DFT results

When C5H11MnNO6 in Cc, monoclinic is calculated with r2SCAN+U+rVV10, the hydrostatic pressure coefficient of the energy gap is -163 meV/GPa, the calculated bandgap volume deformation potential α_V is 3.97 eV, the calculated logarithmic volume derivative of the minimum direct bandgap is 3.79 eV, the d ln μ/d ln V of the magnetic moment μ is 0.02 and the modulus of hydrostatic compression is 24.3 GPa.
When LaNO2Zr in Pnma, orthorhombic is calculated with r²SCAN, the average volume of lanthanum atoms by Bader partitioning is 18.7 Å3, the average volume of zirconium atoms by Bader partitioning is 10.2 Å3, the average volume of oxygen atoms by Bader partitioning is 13.2 Å3 and the average volume of nitrogen atoms by Bader partitioning is 15.2 Å3.
When inverse spinel nickel cobaltite in Imma, orthorhombic is calculated with r2SCAN+U, the E_form is -1.21 eV/atom.
We ran HSE on inverse spinel magnesium gallate in Imma, orthorhombic and found that its calculated smallest valence-to-conduction band separation at the same k-point is 4.55 eV and its calculated electronic band gap E_g with SOC included is 4.55 eV.
When C25H25BrO5 in P1, triclinic is calculated with HSE, the calculated smallest valence-to-conduction band separation at the same k-point is 4.19 eV and the calculated electronic band gap E_g with SOC included is 4.18 eV.
When Sc8Zr intermetallic in Fmm2, orthorhombic is calculated with r²SCAN, the C44 is 45.5 GPa, the C55 is 45.2 GPa and the C66 is 44.8 GPa.
When Mg2PdAgAu4 intermetallic in P4/mmm, tetragonal is calculated with r²SCAN, the DOS(E_F) is 0.30 per eV per atom.
We ran r²SCAN on Ba2HO3Y in P4/nmm, tetragonal and found that its r²SCAN bandgap excluding SOC is 3.74 eV.
When the potassium mercury iridium oxide K2Hg2IrO6 in C2/m, monoclinic is calculated with HSE, the calculated E_gap is 2.08 eV.
When C18H20N6O6 in P-1, triclinic is calculated with r2SCAN+rVV10, the energy separation between the two highest valence bands is 0.03 eV.
When wurtzite MgO in P63mc is calculated with r²SCAN, the main component V_zz of the EFG tensor at Mg is 0.68 ×10²¹ V/m², the Mg quadrupolar asymmetry parameter η_Q is 0.00, the Mg NQCC (absolute value) is 3.28 MHz, the highest-frequency Mg NQR line is 0.985 MHz, the main component V_zz of the EFG tensor at O is -0.196 ×10²¹ V/m² and the O quadrupolar asymmetry parameter η_Q is 0.00.
When AuMg2PtSc2Zn2 in P-4m2, tetragonal is calculated with r²SCAN, the CIELAB lightness is 73, the colour parameter a* is 7, the CIELAB b* (+ yellow, − blue) is 13 and the CIELAB chroma C* is 14.
We ran r²SCAN on Mg4Pd5Ga intermetallic in P4/mmm, tetragonal (remark: metallic, and in good metals electrons carry most of the heat) and found that its K/G is 3.65, its longitudinal acoustic velocity is 4.51 km s⁻¹, its transverse wave speed c_T is 2.02 km s⁻¹, its mean acoustic wave velocity is 2.28 km s⁻¹, its θ_D is 272 K and its minimal lattice thermal conductivity (k_min) is 0.77 W/(m·K).
We ran r²SCAN on Ca2AuGa3 intermetallic in Cm, monoclinic and found that its C44 is 43.4 GPa, its C55 is 33.2 GPa, its C66 is 45.6 GPa, its C15 is 3.0 GPa, its C25 is 7.8 GPa and its C35 is 4.2 GPa.
We ran r²SCAN on RhPtZn6 intermetallic in Pmm2, orthorhombic and found that its absorptive part of the interband relative permittivity at 0.5 eV is 70, its absorptive part of the interband relative permittivity at 0.75 eV is 38, its absorptive part of the interband relative permittivity at 1 eV is 28, its absorptive part of the interband relative permittivity at 1.25 eV is 24, its absorptive part of the interband relative permittivity at 1.5 eV is 23 and its absorptive part of the interband relative permittivity at 2 eV is 15.
We ran r2SCAN+rVV10 on C10H10Cl2N2OS in P-1, triclinic and found that its energy separation between the two highest valence bands is 0.00 eV.
We ran r2SCAN+U on La2Mo2O7 in Pnnm and found that its CBM effective mass is 1.40 mₑ.
When C7H11Cl3O in P-1 is calculated with r2SCAN+rVV10, the mean Bader effective charge Q_B of C is 0.19 e, the mean Bader effective charge Q_B of H is 0.04 e, the mean Bader effective charge Q_B of O is -1.21 e and the mean Bader effective charge Q_B of Cl is -0.19 e.
When Hg2SeTe in R3m, rhombohedral is calculated with r2SCAN+rVV10, the atomic volume is 31.8 A^3/atom.
We ran r²SCAN on Ba3Ag3Sn in C2/m and found that its barium 5p occupation number per atom is 6.0, its mean energy of the filled barium 5p states measured from the Fermi level is -14.27 eV, its silver 4d occupation number per atom is 9.9, its mean energy of the filled silver 4d states measured from the Fermi level is -4.81 eV, its tin 5s occupation number per atom is 1.7 and its mean energy of the filled tin 5s states measured from the Fermi level is -6.94 eV.
We ran r²SCAN on Sc3PtN in Pm-3m and found that its real part of the relative permittivity at 633 nm is 7.0 and its imaginary relative permittivity (2nk) at 633 nm is 8.1.
We ran r2SCAN+rVV10 on C7H20Cl3CoN4O5 in Pc, monoclinic and found that its mean Bader effective charge Q_B of N is -1.09 e, its mean Bader effective charge Q_B of H is 0.20 e, its mean Bader effective charge Q_B of Co is 1.23 e, its mean Bader effective charge Q_B of C is 0.34 e, its mean Bader effective charge Q_B of O is -1.08 e and its mean Bader effective charge Q_B of Cl is 0.70 e.
We ran r²SCAN on CsAgTiF6 in P312 and found that its energy above the convex hull is 30 meV/atom, its atomisation energy per atom is 4.55 eV/atom and its ρ is 3.60 g cm⁻³.
When Cs3SbSe4 in Pnma is calculated with r2SCAN+rVV10, the first-neighbor distance r(Sb–Se) is 2.48 Å and the first-neighbor distance r(Cs–Se) is 3.48 Å.